{"compound": "molybdenite (MoS2)", "space_group": "P6_3/mmc", "system": "erbium atom occupying a molybdenum lattice site", "method": "DD-RSH-CAM", "Er–S nearest-neighbour bond length for charge -1 [Å]": 2.56, "Er off-site displacement, q = -1 [Å]": 0.02, "Er–S nearest-neighbour bond length for charge -2 [Å]": 2.56, "Er off-site displacement, q = -2 [Å]": 0.01, "Er–S nearest-neighbour bond length for charge -3 [Å]": 2.57, "Er off-site displacement, q = -3 [Å]": 0.01}
{"compound": "amorphous InGaZnO4", "system": "O atom (bonded to 1 In, 1 Ga and 1 Zn; 3.53 Å from the defect) at an O vacancy holding two H (charge 0; as two H on metals; the missing O was bonded to 2 Ga and 1 Zn; nearest metals Ga at 1.9 Å, Zn at 2.1 Å, Ga at 2.5 Å, Ga at 3.1 Å and Zn at 3.4 Å)", "method": "r²SCAN", "remark": "not checked against measurements; a learned potential made the glass; with the core hole its sign may differ", "initial-state O 1s binding energy relative to the average for oxygen in the defect-free film [eV]": -0.02, "initial-state O 1s core-level binding energy shift relative to the same atom in the defect-free structure [eV]": 0.16}
{"compound": "AlH2(EtCp) adsorbed on Al-terminated RuAl(100)", "method": "r2SCAN+rVV10//rev-vdW-DF2", "remark": "the same calculation in rev-vdW-DF2 missed its lab check", "Ead (negative = bound) [eV]": -2.85, "formation energy relative to Al(s), CH4(g) and H2(g) [eV]": 5.88}
{"compound": "single gas-phase pair of neutral He and Sn atoms", "system": "head-on approach along the lowest potential curve found, at the stated c.m. energy", "method": "scalar-relativistic ωB97M-V", "remark": "not checked against measurements", "minimum interatomic separation R_min in a collision at 1 eV [Å]": 1.775, "minimum interatomic separation R_min in a collision at 3 eV [Å]": 1.487, "minimum interatomic separation R_min in a collision at 10 eV [Å]": 1.192, "minimum interatomic separation R_min in a collision at 30 eV [Å]": 0.940, "minimum interatomic separation R_min in a collision at 100 eV [Å]": 0.671, "minimum interatomic separation R_min in a collision at 300 eV [Å]": 0.456}
{"compound": "N interstitial at the asymmetric Σ75 (3 -4 0)/(2 -11 10) grain boundary in fcc Cu (misorientation 52.2°)", "system": "rank 64 among 90 sites, lowest MLIP energy first, solute density 1.04 nm⁻²", "method": "r²SCAN", "remark": "not checked against measurements", "E_seg relative to the most stable site in bulk Cu (negative if bound) [eV]": -0.28}
{"compound": "single gas-phase pair of neutral Ba and Hg atoms", "system": "lowest-energy spin-unrestricted solution found", "method": "scalar-relativistic MP2", "remark": "unlike r2SCAN's", "net number of unpaired electrons at 0.6 Å": 0.00, "net number of unpaired electrons at 2.8 Å": 0.00, "net number of unpaired electrons at 3 Å": 0.00}
{"compound": "CrO2(NH2)⁺ formation from gaseous CrO2Cl(NH2)⁺ by neutral loss of Cl", "method": "ωB97M-V//ωB97X-D3(BJ)", "remark": "not checked against measurements; the double hybrid and the other functionals disagree", "D(0 K) [eV]": 2.30}
{"compound": "Al3Ti", "space_group": "I4/mmm", "system": "antisite disorder, D022 structure, long-range order parameter 0.50, where 1 is ordered and 0 random", "method": "r2SCAN on PBEsol geometries", "remark": "a cell changed shape, which a film might not allow", "electronic density of states at the Fermi energy, N(EF) [states/(eV atom)]": 0.51, "energy per atom relative to the perfect crystal [eV per atom]": 0.176}